Formula	Symmetry	System	Method	Remark	Formation energy [eV]
MgNi2O5	C2221	neutral O vacancy (next to 2 Mg and 2 Ni), 32-atom cell, from the pure elements	r2SCAN+rVV10	-	3.3
PtSTe	C2/m	neutral S-on-Pt antisite, 36-atom cell, from the pure elements	rVV10	-	1.7
trigonal CsKSeF$_{6}$	P312, no. 149	neutral K interstitial, 27-atom simulation cell, with respect to the elemental phases	MS-PBEl	doubtful: it includes the strain energy of another functional's geometry	0.0
tetragonal InAl$_{2}$NAs$_{2}$	I$\bar{4}$m2, no. 119	neutral N vacancy, 30-atom simulation cell, with respect to the elemental phases	DFT-HSE06	doubtful: it includes the strain energy of another functional's geometry	2.4
triclinic VP$_{2}$O$_{7}$	P1, no. 1	neutral vanadium antisite on the P site, 40-atom simulation cell, with respect to the elemental phases	DFT-r2SCAN	-	-0.4
Ba3OS2	P-3m1	neutral S vacancy, 24-atom cell, from the pure elements	DFT-r2SCAN	-	5.1
monoclinic AgCu$_{2}$	Cm, no. 8	neutral Cu antisite on the Ag site (site 1 of 3), supercell of 36 atoms, under copper-rich conditions	SCAN+rVV10	doubtful: it includes the strain energy of another functional's geometry	0.4
tetragonal MnCo$_{5}$Al$_{4}$	P4/mmm, no. 123	neutral Co vacancy (site 1 of 3), 40-atom simulation cell, with respect to the elemental phases	vdW-DF2	doubtful: it includes the strain energy of another functional's geometry	1.1
tetragonal ZnNi$_{2}$Se$_{4}$	I4$_{1}$/amd, no. 141	neutral Zn interstitial, 28-atom simulation cell, with respect to the elemental phases	DFT-HSE06	doubtful: it includes the strain energy of another functional's geometry	-0.1
tetragonal CaPtPdGa$_{2}$	P4/nmm, no. 129	neutral Ga vacancy (5-fold site), 30-atom simulation cell, with respect to the elemental phases	DFT-r2SCAN	-	1.8
PtNb2Se6	C2/m	neutral Se vacancy (site 3 of 3), 27-atom cell, from the pure elements	HSE06+D3(BJ)	doubtful: it includes the strain energy of another functional's geometry	2.4
tetragonal MgPt$_{4}$PdSb	P4/mmm, no. 123	neutral Mg vacancy, 28-atom simulation cell, with respect to the elemental phases	MS-PBEl	doubtful: it includes the strain energy of another functional's geometry	3.9
FeCoPt2	I4/mmm	neutral Fe vacancy, 32-atom cell, from the pure elements	PET-OMat-S (machine-learned potential)	-	1.7
orthorhombic Ba$_{5}$Bi$_{3}$O	Fmmm, no. 69	neutral Ba vacancy (12-fold site), 36-atom simulation cell, with respect to the elemental phases	DFT-HSE06	doubtful: it includes the strain energy of another functional's geometry	2.6
hexagonal Au$_{2}$Bi$_{3}$	P6$_{3}$/mmc, no. 194	neutral interstitial H, supercell of 30 atoms, under gold-rich conditions	PET-OMat-S (machine-learned potential)	-	0.8
ZrTi2SnSe8	-	neutral Se vacancy (next to 1 Sn and 2 Ti) in a sheet, 24-atom cell, from the pure elements	PET-OMat-S (machine-learned potential)	-	0.5
ScPd4CuGa2	P4/mmm	neutral Cu vacancy, 32-atom cell, from the pure elements	PET-OMAD-S (machine-learned potential)	doubtful: it relaxed to a cell whose proportions differ from the given one's by over 8%	0.7
triclinic Rh$_{2}$Ga$_{5}$	P$\bar{1}$, no. 2	neutral Rh antisite on the Ga site (12-fold site), supercell of 28 atoms, under gallium-rich conditions	DFT-HSE06	doubtful: it includes the strain energy of another functional's geometry	2.5
tetragonal Ni$_{5}$Cu$_{2}$Ga	I4/mmm, no. 139	neutral Ga vacancy, 32-atom simulation cell, with respect to the elemental phases	N12	doubtful: it includes the strain energy of another functional's geometry	3.7
Mg2HfIn	P4/mmm	neutral In interstitial, 32-atom cell, from the pure elements	DFT-HSE06	doubtful: it includes the strain energy of another functional's geometry	2.2
tetragonal CaLaPd$_{5}$As$_{2}$	P4/mmm, no. 123	neutral As interstitial, 36-atom simulation cell, with respect to the elemental phases	r2SCAN+D3(BJ)	-	2.0
orthorhombic ZrTaCr$_{2}$O$_{8}$	Cmmm, no. 65	neutral Cr vacancy, 24-atom simulation cell, with respect to the elemental phases	DFT-PBEsol	-	5.4
trigonal NiCu$_{2}$	P$\bar{3}$m1, no. 164	neutral Ni vacancy, supercell of 27 atoms, under copper-rich conditions	DFT-PBEsol	-	1.8
monoclinic Ge$_{7}$S$_{2}$Se$_{3}$Te$_{2}$	Cm, no. 8	neutral S vacancy (site 2 of 2), 42-atom simulation cell, with respect to the elemental phases	DFT (LDA)	doubtful: it includes the strain energy of another functional's geometry	2.4